First-principles data

At the r2SCANh level, B1 YN shows a computed Eg of 1.14 eV. As measured, YN (Fm-3m) has a band gap of 1.5 eV.